Simulation summary

Within PBEsol, Li4UO5 (space group I4/m) (+0.75% biaxial strain in the (001) plane) is found to have a volume of 10.0 Å³/atom.